Computed values

the gas-phase dissociative ionization e⁻ + LuI3 → LuI2⁺ + I + 2 e⁻ was studied in PBE0-D3(BJ)//ωB97X-D3(BJ) (remark: not checked against measurements), where its 0 K thermochemical threshold energy equals 10.53 eV.